## AuOF in C2/m
DFT-r2SCAN results
density of states within about 0.2 eV of the Fermi level: 0.729 states/eV per atom

## SrInSn4 in Immm
SCAN+rVV10 results
density of states within about 0.2 eV of the Fermi level: 0.417 states/eV per atom

## BaCrS2 in P4/nmm, +1.5% biaxial strain in the (001) plane
DFT-r2SCAN results
density of states within about 0.2 eV of the Fermi level: 0.139 states/eV per atom
spin polarisation near the Fermi level: 100 %
largest spin moment on one atom: 3.321 μB

## Mg3Pd4Ga2 in P-3m1, +2.4% (0001) biaxial strain
DFT-HSE06 results
density of states within about 0.2 eV of the Fermi level: 0.295 states/eV per atom
mean in-plane stress, positive in tension: 4.613 GPa

## Ta3B4 in Immm, +0.75% strain applied along the [001] axis
DFT-PBEsol results
density of states within about 0.2 eV of the Fermi level: 0.260 states/eV per atom
energy relative to the unstrained cell: 0.898 meV/atom
uniaxial stress, positive in tension: 3.771 GPa

## Al3Co in Immm
DFT-PBEsol results
density of states within about 0.2 eV of the Fermi level: 0.366 states/eV per atom
mean Fermi velocity: 6.507 10⁵ m/s

## RuCo3Pt2Ni2 in P-4m2, at a pressure of 4 GPa
DFT-HSE06 results
density of states within about 0.2 eV of the Fermi level: 0.292 states/eV per atom
spin polarisation near the Fermi level: -13.88 %
largest spin moment on one atom: 2.236 μB

## Ti4FeRh in P4/mmm
DFT-r2SCAN results
density of states within about 0.2 eV of the Fermi level: 0.765 states/eV per atom

## RuPt2AgAl4 in R-3m
DFT-r2SCAN results
density of states within about 0.2 eV of the Fermi level: 0.148 states/eV per atom

## Mg in Im-3m
PBEsol+D3(BJ) results
density of states within about 0.2 eV of the Fermi level: 0.401 states/eV per atom
mean Fermi velocity: 10.92 10⁵ m/s
elastic constant C11: 40.29 GPa
elastic constant C12: 42.26 GPa
elastic constant C44: 38.16 GPa

## CsCl-type CoSi
DFT (LDA) results
density of states within about 0.2 eV of the Fermi level: 0.977 states/eV per atom
mean Fermi velocity: 2.539 10⁵ m/s
spin polarisation near the Fermi level: -40.69 %
largest spin moment on one atom: 0.335 μB

## Mg2ScTiIr2Zn2 in P-4m2, on the lattice of Mg2TiVIr2Zn2
r2SCAN+SOC results
density of states within about 0.2 eV of the Fermi level: 0.568 states/eV per atom

## PdIrNi2Ge2 in P-6m2
rVV10 results
density of states within about 0.2 eV of the Fermi level: 0.661 states/eV per atom

## TaIrCo4 in F-43m, +1.5% (001) biaxial strain
MVS results
density of states within about 0.2 eV of the Fermi level: 1.023 states/eV per atom
spin polarisation near the Fermi level: -65.00 %
largest spin moment on one atom: 1.853 μB

## Y4CdAuZn2 in Pmm2
BLYP results
density of states within about 0.2 eV of the Fermi level: 0.939 states/eV per atom

## SbTeSe3 in P2_1/m, at a pressure of 6 GPa
OFR2 results
density of states within about 0.2 eV of the Fermi level: 0.161 states/eV per atom

## Ga2AlAs3 in F222, using the Ga2AlSb3 cell parameters
r2SCAN-L results
density of states within about 0.2 eV of the Fermi level: 0.404 states/eV per atom

## Ru2MoNiAl4 in P4mm
HSEsol results
density of states within about 0.2 eV of the Fermi level: 0.370 states/eV per atom

## B2 CoFe in Pm-3m, +4.5% (110) biaxial strain
DFT-HSE06 results
density of states within about 0.2 eV of the Fermi level: 0.152 states/eV per atom
spin polarisation near the Fermi level: 54.33 %
largest spin moment on one atom: 3.336 μB
measured: unstrained CoFe (Pm-3m): ordered moment = 2.9 μB (for Fe)

## Ti2GaN in P6_3/mmc
r2SCAN+SOC results
density of states within about 0.2 eV of the Fermi level: 0.400 states/eV per atom

## Co2Ag3Al2 in C2/m, -1.6% biaxial strain in the (001) plane
DFT-r2SCAN results
density of states within about 0.2 eV of the Fermi level: 0.542 states/eV per atom
energy relative to the unstrained cell: 2.629 meV/atom
mean in-plane stress, positive in tension: -1.895 GPa

## TiTcPdAl in F-43m
mTASK results
density of states within about 0.2 eV of the Fermi level: 0.080 states/eV per atom

## Si2CGe in Pmc2_1, (100) biaxial strain, ε∥ = -1.5%, ε⊥ = 0
AM05 results
density of states within about 0.2 eV of the Fermi level: 0.071 states/eV per atom
energy relative to the unstrained cell: 6.833 meV/atom
mean in-plane stress, positive in tension: -5.134 GPa

## MnNi6Ga in P4/mmm, -0.8% uniaxial strain along [001]
WC results
density of states within about 0.2 eV of the Fermi level: 0.906 states/eV per atom
spin polarisation near the Fermi level: -19.48 %
largest spin moment on one atom: 2.968 μB

## Cr6IrRh in Pm-3, +1% (001) biaxial strain
DFT-r2SCAN results
density of states within about 0.2 eV of the Fermi level: 1.447 states/eV per atom
mean in-plane stress, positive in tension: 4.874 GPa

## InScPt2Ga2 in P-3m1, at a pressure of 7.5 GPa
BLYP results
density of states within about 0.2 eV of the Fermi level: 0.443 states/eV per atom

## NbVRu3Si2 in R3m, +3% (0001) biaxial strain
DFT-PBEsol results
density of states within about 0.2 eV of the Fermi level: 0.108 states/eV per atom
energy relative to the unstrained cell: 31.73 meV/atom
mean in-plane stress, positive in tension: 11.51 GPa

## Ti3AsO2 in P-3m1, using the Ti3PO2 cell parameters
OFR2 results
density of states within about 0.2 eV of the Fermi level: 0.752 states/eV per atom

## Ni5Pd in P4/mmm, NSP calculation
DFT (LDA) results
density of states within about 0.2 eV of the Fermi level: 2.796 states/eV per atom

## HfNi4Hg in F-43m
AM05 results
density of states within about 0.2 eV of the Fermi level: 0.690 states/eV per atom

## TaCo4Al5 in P4/mmm
r2SCAN+rVV10 results
density of states within about 0.2 eV of the Fermi level: 0.394 states/eV per atom

## RuCu2 in P-3m1, using the NiCu2 cell parameters
WC results
density of states within about 0.2 eV of the Fermi level: 0.748 states/eV per atom
mean Fermi velocity: 4.814 10⁵ m/s